DFT results

1. amorphous InGaZnO4 of low density (4.75 g/cm³), Ga atom (with a share of the trapped electrons; neighbours O at 1.82, 1.85 and 1.87 Å; nearest metal In at 2.62 Å; 1.87 Å from the defect) at an O vacancy (charge 0; the missing O was bonded to 2 In and 1 Ga; nearest metals Ga at 1.9 Å, In at 1.9 Å, In at 2.4 Å, Zn at 3.3 Å and Zn at 3.4 Å): DFT-r2SCAN (remark: such values missed their lab check; a learned potential made the glass; the structure isn't a minimum in HSE06) ⁷¹Ga C_Q 11.8 MHz, quadrupolar asymmetry 0.63
2. amorphous In-Ga-Zn oxide (In:Ga:Zn = 1:2:1), Ga atom (bonded to 4 O; 3.59 Å from the defect) at interstitial H (charge -1; as H on metal; nearest metals Ga at 1.5 Å, Ga at 2.7 Å, In at 2.8 Å, Ga at 3.0 Å and Ga at 3.0 Å): DFT-r2SCAN (remark: such values missed their lab check; a learned potential made the glass; usually not the lowest form at this charge; includes a lasting rearrangement of the glass) ⁷¹Ga C_Q 19.1 MHz, quadrupolar asymmetry 0.12
3. amorphous 4:2:3 indium-gallium-zinc oxide, Ga atom (bonded to 4 O at 1.84 to 1.90 Å) (the lower in coupling of 2 such), defect-free quenched configuration #1: HSE06 on r²SCAN geometries (remark: such values missed their lab check; a learned potential made the glass) ⁷¹Ga C_Q -14.8 MHz
4. amorphous 2:2:1 indium-gallium-zinc oxide, Ga atom (bonded to 4 O; 3.07 Å from the defect) at interstitial H (charge -1; as H on metal; nearest metals In at 1.9 Å, In at 2.0 Å, Ga at 2.6 Å, Ga at 3.1 Å and In at 3.1 Å): HSE06 on r²SCAN geometries (remark: such values missed their lab check; a learned potential made the glass; usually not the lowest form at this charge) ⁷¹Ga C_Q 10.6 MHz
5. amorphous Ga₂O₃ (a-Ga₂O₃), Ga atom (bonded to 4 O and 1 H; to 5 O without the defect; 1.92 Å from the defect) at an O vacancy holding two H (charge +2; as one H on metal and a hydroxyl; the missing O was bonded to 4 Ga; nearest metals Ga at 1.8 Å, Ga at 2.1 Å, Ga at 2.2 Å, Ga at 2.4 Å and Ga at 3.3 Å): LAK on r²SCAN geometries (remark: such values missed their lab check; a learned potential made the glass) ⁷¹Ga C_Q 15.9 MHz
6. amorphous 1:3:2 indium-gallium-zinc oxide, Ga atom (bonded to 4 O; 3.78 Å from the defect) at interstitial H (charge +1; as a hydroxyl; nearest metals Ga at 2.5 Å, Zn at 2.7 Å, In at 2.8 Å, Ga at 3.4 Å and Ga at 3.4 Å): LAK on r²SCAN geometries (remark: such values missed their lab check; a learned potential made the glass) ⁷¹Ga C_Q -11.4 MHz
7. amorphous Ga-Zn-O with Ga:Zn = 5:1, Ga atom (bonded to 4 O; 2.90 Å from the defect) at an O vacancy holding two H (charge 0; as two H on metals; the missing O was bonded to 2 Ga and 2 Zn; nearest metals Zn at 1.8 Å, Ga at 2.0 Å, Ga at 2.1 Å, Zn at 2.3 Å and Ga at 3.3 Å): HSE06 on r²SCAN geometries (remark: such values missed their lab check; a learned potential made the glass) ⁷¹Ga C_Q 12.0 MHz
8. amorphous 3:2:1 indium-gallium-zinc oxide, Ga atom (bonded to 4 O at 1.81 to 1.94 Å), defect-free quenched configuration #1: LAK on r²SCAN geometries (remark: such values missed their lab check; a learned potential made the glass) ⁷¹Ga C_Q -22.7 MHz
9. amorphous 3:1:1 indium-gallium-zinc oxide, Ga atom (bonded to 4 O; 3.81 Å from the defect) at interstitial H (charge -1; as a hydroxyl; nearest metals Zn at 2.3 Å, Zn at 2.5 Å, In at 2.5 Å, In at 2.8 Å and Ga at 3.0 Å): HSE06 on r²SCAN geometries (remark: such values missed their lab check; a learned potential made the glass; metals trap two of the electrons, and in HSE06 such forms are almost never as stable as charge +1; includes a lasting rearrangement of the glass) ⁷¹Ga C_Q -10.3 MHz